Calculated properties

rhombohedral perovskite LaAlO₃, Hf–Mg complex (Hf_{Al}–Mg_{Al}), charge 0, atom: Mg with 6 O at 1.95 to 2.01 Å, part of the defect by PBEsol ΔSCF on r2SCAN geometries (remark: such values missed their lab check, which had only other elements; the frozen core may make Mg's shifts 10 to 20% too large) → Mg 2p core-level shift with respect to Mg_Al in the -1 charge state 0.03 eV
Al3 In1 P4 (space group P4̄3m, No. 215), Ni in an interstitial position (Niᵢ), an ordered alloy, in the growth that favours it most, with chemical potentials relative to the elements of -0.47 eV for Ni by r2SCAN with HSE06 band edges (remark: a lower state may be missing; the defect may not keep this charge in a larger cell; not checked against measurements) → E_form at the VBM (q = -1) 4.30 eV
Hf1 O2 (space group Pca2₁, No. 29), Sc–Si complex (Sc_{Hf}–Si_{Hf}), charge -2, spin 1/2, about C1 symmetry, nucleus: O with 1 Si at 1.69 Å, 1 Sc at 2.13 Å and 1 Hf at 2.17 Å, 1.69 Å from the atom with the most spin by r2SCAN on HSE06 geometries (remark: the electron may be partly the host's own; in a test radical the isotropic part was over 25% off the all-electron value) → isotropic part of the ¹⁷O hyperfine tensor -48.6 MHz, electron–nuclear dipolar coupling constant T for ¹⁷O (A∥ = A_iso + 2T) -8.44 MHz
the transition state of the gas-phase protolysis ReF6 + N2H4 → Re(NH2NH)F5 + HF, doublet path by ωB97X-D3(BJ) → d(Re–F) of the breaking bond 2.15 angstrom, breaking-bond Re-F MBO 0.52, d(H–N) of the breaking bond 1.20 angstrom, breaking-bond H-N MBO 0.54, incipient Re–N bond distance 2.08 angstrom, Mayer bond order of the developing rhenium–nitrogen bond 1.35
V_O at the 180° (010) domain wall in orthorhombic Pca2_1 ZrO₂, with the tetragonal pattern kept and the polar layers in register, charge 0, defect at (0.25, 0.25, 0.25) of the non-polar parent's cell, 4-fold O site, one defect per 54 Å² of wall by PBEsol on r2SCAN+rVV10 geometries (remark: not checked against measurements) → binding energy between defect and domain wall, Eb > 0 for attraction -0.019 eV, magnitude of ΔE between the domains on either side of the wall 0.001 eV
a shorted capacitor of polar (Pca21) Hf0.5Zr0.5O2 (001) between Ti-ended TiN(111) electrodes, 10 cation planes thick, ordered alloy, rock-salt TiN strained to fit the film, abrupt single-domain model, polarization counted from cubic fluorite by spin-polarized r2SCAN+rVV10 on geometries relaxed without spin (remark: the same calculation in HSE06 missed its lab check; the film became distorted at an interface) → EC − EF at the interface that the polarisation points towards 0.41 eV
amorphous In-Zn oxide (In:Zn = 2:1), O atom (bonded to 3 In and 1 Zn at 1.92 to 2.26 Å), defect-free, quenched sample 5 by DFT-r2SCAN (remark: such values missed their lab check; a learned potential made the glass) → NQCC C_Q for ¹⁷O -1.77 MHz, η (EFG) 0.88
oxygen vacancy in amorphous indium–gallium–zinc oxide (In:Ga:Zn atomic ratio 1:2:1), 32 sampled sites that can trap electrons, Fermi level at the conduction band minimum by DD-PBE0 (remark: a learned potential made the glass; not checked against measurements) → percentage of sites with q = +2 as the lowest-energy charge state 6 %
adsorbate-free β-Ga₂O₃(010), F atom (in F4Mo; bonded to Mo; F-Mo 1.82 Å) of reacted MoF6 (split into F4Mo (on Ga and O) and 2 × F (on Ga)), coverage 0.73 per nm² by r2SCAN ΔSCF on r2SCAN+rVV10 geometries (remark: not checked against measurements; the surface is metastable, as it has a lower form; other products may be lower; less sure, as electrons probably drifted into a level that the hole pulls down) → F 1s XPS chemical shift referenced to the F atom bonded to Mo in the free MoF₆ molecule -1.66 eV, final-state component ΔE_final of the F 1s shift from F bonded to Mo in MoF₆ gas -1.71 eV
(001)-oriented polar orthorhombic Hf₀.₅Zr₀.₅O₂ (space group Pca2_1) between short-circuited niobium-terminated NbN(111) electrodes, 8 cation planes thick, ordered alloy, rock-salt NbN strained to fit the film, abrupt single-domain model, polarization counted from cubic fluorite, polarized from bottom to top, with one O moved from the film's outermost layer into the electrode at the bottom interface, one per 79 Å², neutral cell by r2SCAN+rVV10 (remark: this method missed its lab check; an electrode reconstructed; the defect may be spread over several sites) → energy change on moving that oxygen atom into the electrode 0.60 eV
C–SiI bond scission in cyclo[CH(SiI)CHCHCHCH]* giving (Cp)* + SiI* on Mo/Si-terminated tetragonal MoSi₂(110) by optB88-vdW//rev-vdW-DF2 (remark: not checked against measurements) → reaction energy E_rxn, non-interacting separate adsorbates 0.28 eV
Ni solute atom at the Σ3 (112) symmetric tilt grain boundary about [11̄0] in fcc Al, substituting for Al 1.1 Å from the boundary plane, one solute atom per 0.78 nm² by DFT-r2SCAN (remark: this method missed its lab check; may depend on the cell's size) → E_seg vs. substitutional solute in bulk Al (E_seg < 0: segregation favored) -0.19 eV
Ba₄Ti₃O₁₀ in the Ruddlesden-Popper structure, (001) film at -2% biaxial strain, space group Fmm2, the ideal Ruddlesden-Popper cell's axes a ≤ b by r2SCAN+rVV10 (remark: this method missed its lab check; functionals disagree on whether it's polar; the soft mode is very sensitive to the pseudopotentials; the cell is polar, so this may be a frozen ferroelectric's response; r2SCAN+rVV10 missed a lab check of how strain shifts anatase's soft mode) → a-axis soft-mode frequency 80 cm⁻¹, frequency of the soft mode polarized along b 80 cm⁻¹, polar soft-mode frequency ωSM along c 113 cm⁻¹, soft-mode fraction of the ionic dielectric constant along a 0.53, fraction of the b-axis ionic permittivity due to the soft mode 0.53, relative contribution of the soft mode to the lattice dielectric constant along c 0.33
Al3 Pt2 (space group P3̄m1, No. 164), freestanding (011̄2) thin film (t = 1.48 nm), 21 atomic layers by PBEsol on rescaled r2SCAN geometries (remark: not checked against measurements) → energy per atom relative to the bulk crystal at 0 K 0.230 eV/atom, excess energy per unit nominal surface area at 0 K 1.72 J/m^2
NiAl(110)/TaN(111)/NiAl(110) sandwich with CsCl-type NiAl and 7 atomic planes of N-terminated rock-salt TaN, listed from the bottom up, matched at 8:11:8 surface cells, strained by up to 2.4%, each crystal's close-packed rows turned from the last one's by 8° then 8° by DFT-r2SCAN (remark: this method missed its lab check; an idealized interface; a layer is distorted or partly rebuilt; counted to the lower form of the bare face) → work of adhesion between the lower NiAl and the TaN 1.31 J/m^2
amorphous SiO2 with 4.1 OH per nm², intact adsorbed HNEt2, coverage 0.69 per nm² by r2SCAN on r2SCAN+rVV10 geometries (remark: one small patch, and a learned potential made the glass; the surface is metastable, as it has a lower form; at best metastable, as a reacted form is lower) → ΔVL on adsorption with respect to the adsorbate-free substrate -0.26 eV
clean Ir(111), surface Ir atom (bonded to 9 Ir, and to Cl of the adsorbate; 0.1 Å above the adsorbate-free surface's top heavy atom; one of 2 alike) beside intact adsorbed NbCl5, coverage 0.98 per nm² by r2SCAN on r2SCAN+rVV10 geometries → ground-state Bader charge of Ir 0.10 e, net Bader charge of the core-ionized iridium atom, core-hole charge included -0.07 e
polar o-phase (Pca21) ZrO₂ (001) film with 6 layers of metal ions and vacuum on both sides, polar axis c, 1×2 cell, with 2 × (OH⁻ added on the positive face and H⁺ added on the negative face), doped with 1 Ca for Zr and 1 O vacancy per 53 Å² cell, dopants in the middle layers by LDA on r2SCAN+rVV10 geometries (remark: not checked against measurements; includes a rearrangement of a face) → incorporation energy per Ca dopant from rocksalt CaO, with monoclinic ZrO₂ as by-product -0.036 eV per Ca
bixbyite Sc₂O₃, Cl diffusing interstitially, path: the lowest for long-range travel, charge +1 by DFT-HSE06 (remark: a rival form or path lies close; not checked against measurements) → lowest principal value of the elastic dipole difference, saddle point minus orientation-averaged ground state (positive = expansive) -12.6 eV, middle eigenvalue of ΔP = P_saddle − ⟨P_ground state⟩, with ⟨ ⟩ the average over orientations (positive for lattice expansion) -9.7 eV, max. principal value of the migration dipole tensor, transition state minus orientational average of the ground state (> 0 for expansion) 8.0 eV
amorphous InGaZnO₄ with a surface OH density of 6.9 nm⁻², band of the Ga-O stretch of OH bonded to Ga (the lower in wavenumber of 2 such; one mode per cell) at the reacting site before the step O-H* + O-ZnEt* → (O)2Zn* + C2H6 (earlier: ZnEt2 binds at O-H and loses Et as C2H6), 1.2 nm² cell by DFT-PBEsol (remark: not checked against measurements; one small patch, and a learned potential made the glass) → IR band intensity per simulation cell (electric field along the surface normal) 19 km/mol
the transition state for diffusion of O into the Ru(10-11) surface, 1.5 O atoms/nm², between its most stable site up to 2.15 Å deep and that 2.15 to 4.3 Å deep by rev-vdW-DF2 → lower transverse-mode frequency of oxygen in the rigid-lattice approximation 591 cm⁻¹, higher of the two O vibrational frequencies perpendicular to the path (host atoms fixed) 709 cm⁻¹
H/Si(100)-(2×1) with H-Si-Si-H dimers, etch step (*Si)2(*SiH)SiF + HF(g) → (*Si)(*SiH)SiF2 + *SiH (HF breaking the Si-Si back bond; doped with P; P in place of a subsurface Si, two bonds from the site), 1.18 nm² cell by transition-state theory on rev-vdW-DF2//r2SCAN+rVV10 (remark: r2SCAN+rVV10 missed its lab check on barriers; a state is metallic, and so sensitive to the k-mesh; for very heavy doping, and the dopant's effect is uncertain by about 0.1 eV) → log10 reaction rate (s⁻¹ per free site, from gas, 1 Torr, 25 °C) -14.4, log10 reaction rate (s⁻¹ per free site, from gas, 1 Torr, 250 °C) -6.8, log10 reaction rate (s⁻¹ per free site, from gas, 1 Torr, 600 °C) -2.7, log10 of the rate constant in s⁻¹ for reaction from the adsorbed state at 25 °C -10.3, log10 of the rate constant in s⁻¹ for reaction from the adsorbed state at 250 °C -0.5, log10 of the rate constant in s⁻¹ for reaction from the adsorbed state at 600 °C 4.8
gas-phase reaction Al(CH3)3 + HOSiH2OSiH2OH → Al(OSiH2OSiH2OH)(CH3)2 + CH4, path: direct proton transfer from the second OH; second reactant: a molecular model of a pair of neighbouring silanols; surface modeled: silica by ωB97M-V//ωB97X-D3(BJ) (remark: not checked against measurements) → 298 K activation enthalpy for the singlet channel measured from the separated-reactant asymptote -31.3 kJ/mol
gaseous FeH2, name: iron dihydride by binary-encounter-Bethe (BEB) theory on Hartree-Fock orbitals with an ωB97M-V threshold (remark: not checked against measurements) → total EI cross section (12 eV) 0.380 Å²